Simulation summary

According to BKS (force field), SiO₂ [I4₁/amd] has a relative energy vs. the C2 polymorph of -310.7 meV/atom.

At the GFN1-xTB (tight binding) level, 2H-SiC [P6₃mc] (started as wurtzite) shows a relative energy vs. the C2 polymorph of -485.4 meV/atom.

According to revTPSS, TeSe [P63mc] (remark: doubtful: it includes the strain energy of another functional's geometry) has a relative energy vs. the C2 polymorph of 344.9 meV/atom.

At the PBEsol level, MgZnO₂ [R3̄m] shows a relative energy vs. the C2 polymorph of -17.87 meV/atom.

According to PBEsol, BAlN₂ [P4̄m2] has a relative energy vs. the C2 polymorph of 69.81 meV/atom.